* MgSn₄Te₅ (space group R3̄m), (112̄0)-oriented surface, 6.6 Å thick: DFT-PBEsol (remark: doubtful) electron work function 4.5 eV
* La₂STe₂ (space group Cmc2₁), (110)-oriented surface, 8.7 Å thick: PET-MAD-S 1.6 (machine-learned potential) specific surface energy 0.7 J m⁻²
* URh₂Ge₂ (space group Cmme), Ge-site As (5-fold site), 1-in-12 replacement: PET-OMat-S (machine-learned potential) (remark: not the ground state) energy of substitution -0.2 eV
* sodium (space group Im3̄m): DFT-PBEsol a-axis lattice constant 4.172 Å; vs observed: a = 4.29 Å (cubic)
* MgCu₅ (space group F4̄3m): DFT-HSE06 density of electronic states g(E) within roughly 0.4 eV on either side of the Fermi level 0.257 states/eV per atom
* TaNb₄Cu₄Si₄ (space group I4/m), Cu-site Fe, 1-in-8 replacement: SevenNet-l3i5 (machine-learned potential) energy of substitution 0.3 eV
* ordered In₀.₇₅Ga₀.₂₅P₀.₅Sb₀.₅ (space group Pm), neutral In vacancy defect (site 1 of 3), 32-atom supercell, referenced to the pure elements: DFT-PBEsol formation energy E_f 1.3 eV
* WNi₂ (space group Immm), (110)-oriented surface, 8.5 Å thick: DFT-r2SCAN density of electronic states g(E) within roughly 0.2 eV on either side of the Fermi level 0.598 states/eV per atom
* KNa₂Sb (space group Fm3̄m), (110)-oriented surface, 13.6 Å thick: HISS (remark: doubtful: it includes the strain energy of another functional's geometry) specific surface energy 0.4 J m⁻²
* La₃Ni₂N₃P₂ (space group I4/mmm): DFT-PBEsol density of electronic states g(E) within roughly 0.2 eV on either side of the Fermi level 0.326 states/eV per atom, isotropic shear modulus μ (Hill approximation) 84.47 GPa, Young's modulus E in the Hill approximation 214.9 GPa, elastic stiffness constant C11 247.2 GPa, elastic stiffness constant C12 101.0 GPa, elastic stiffness constant C13 97.97 GPa
* Mg₂Ga₅ (space group I4/mmm), Mg-site In, 1-in-12 replacement: AM05 (remark: doubtful: it includes the strain energy of another functional's geometry) energy of substitution 0.7 eV
* WTi3O8 (space group C2): DFT-r2SCAN a-axis lattice constant 5.427 Å, b lattice parameter 9.598 Å, unit cell dimension c 5.435 Å
* TiWMo2Co12 (space group P-6m2), Pb substituting for Mo, 1 in 6: DFT-r2SCAN density of electronic states g(E) within roughly 0.4 eV on either side of the Fermi level 0.897 states/eV per atom
* CrCo₂Zn₂ (space group I4/mmm), Cr-site Ti, 1-in-5 replacement: DFT-HSE06 (remark: doubtful: the cells may differ in a second way, such as a distortion that only some of them made, so their differences needn't come from the stated change) density of electronic states g(E) within roughly 0.4 eV on either side of the Fermi level 0.300 states/eV per atom
* Rh₅Co₇ (space group P3m1), Rh-site Ag (site 4 of 5), 20% Ag doping: DFT-PBEsol a-axis lattice constant 2.606 Å, unit cell dimension c 24.91 Å, average nearest-neighbor distance at the 12-coordinate dopant site 2.673 Å, relative change in volume per atom 1.888 %
* magnesium orthosilicate (space group Fd3̄m), Si-site Cd, 25% Cd doping: DFT-HSE06 net magnetic moment of the simulation cell (spin only) 2 μ_B, largest on-site spin moment 0.404 μ_B
* Pd₂AgSn₄ (space group R3̄m): DFT-r2SCAN a-axis lattice constant 4.388 Å, unit cell dimension c 27.79 Å, density ρ 8.553 g/cm3, ⟨dNN⟩ 2.746 Å, closest atom–atom distance 2.701 Å
* MnCu₂O₅ (space group C2/m), neutral Mn-on-Cu antisite defect (4-fold site), 32-atom supercell: vdW-DF2 density of electronic states g(E) within roughly 0.4 eV on either side of the Fermi level 0.476 states/eV per atom, degree of spin polarisation around EF 34.31 %, net magnetic moment of the simulation cell (spin only) 3.566 μ_B, largest on-site spin moment 2.646 μ_B
* FeCo5Al6 (space group Cmmm), neutral Fe-on-Co antisite (site 2 of 3), 36-atom cell: DFT-PBEsol density of electronic states g(E) within roughly 0.4 eV on either side of the Fermi level 0.568 states/eV per atom
* Zr₂IrPtSi₂ (space group Pmn2₁), neutral Pt-on-Si antisite defect (next to 3 Ir, 1 Pt and 5 Zr), 24-atom supercell, referenced to the pure elements: rev-vdW-DF2 (remark: doubtful: it includes the strain energy of another functional's geometry) formation energy E_f 1.6 eV
* SrIrZnO5 (space group C2/c): MS1 density of electronic states g(E) within roughly 0.4 eV on either side of the Fermi level 0.388 states/eV per atom, degree of spin polarisation around EF -2.56 %, largest on-site spin moment 1.183 μ_B
* ScSH (space group P6̄m2), Sc-site Y, 1-in-8 replacement: DFT-HSE06 theoretical largest gap near EF 1.879 eV, theoretical HOMO-LUMO energy gap ΔEHL 1.879 eV
* NbW₂Mo₄ (space group Fmmm), (110)-oriented surface, 6.4 Å thick: DFT (LDA) density of electronic states g(E) within roughly 0.2 eV on either side of the Fermi level 0.989 states/eV per atom
* ordered Ba₀.₅Sr₀.₅TaIr (space group P4mm): vdW-DF-cx density of electronic states g(E) within roughly 0.4 eV on either side of the Fermi level 0.826 states/eV per atom
* Mg₆Pd₅Sn (space group C2/m): r²SCAN+rVV10 density of electronic states g(E) within roughly 0.4 eV on either side of the Fermi level 0.337 states/eV per atom
* ordered In₀.₅Al₀.₅As₀.₆₂₅Sb₀.₃₇₅ (space group Cm): DFT-r2SCAN a-axis lattice constant 28.16 Å, b lattice parameter 4.283 Å, unit cell dimension c 7.428 Å
* ordered PtSSe₀.₇₅Te₀.₂₅ (space group P3m1): optB88-vdW density of electronic states g(E) within roughly 0.4 eV on either side of the Fermi level 0.190 states/eV per atom
* Sr3Al2Ge4 (space group C2/m), Hg substituting for Al, 1 in 6: optB88-vdW (remark: doubtful: it includes the strain energy of another functional's geometry) energy of substitution 0.7 eV
* Ca₂Pd₉Bi (space group P4/mmm), neutral Ca vacancy defect, 24-atom supercell: DFT-r2SCAN density of electronic states g(E) within roughly 0.4 eV on either side of the Fermi level 0.722 states/eV per atom
* ordered Hf₀.₂₅Zr₀.₇₅C (space group R3̄m): DFT-r2SCAN a-axis lattice constant 3.319 Å, unit cell dimension c 32.52 Å
* VTaO₄ (space group C2/m), neutral vanadium vacancy defect, 36-atom supercell: DFT-HSE06 average outward relaxation of the first-neighbor shell around the defect 0.162 Å, maximum host-atom displacement Δr_max 0.284 Å
* ordered NbMoS₁.₅Se₂.₅ (space group Cm), 2D slab, 2-layer stack: HISS theoretical Eg 0.4 eV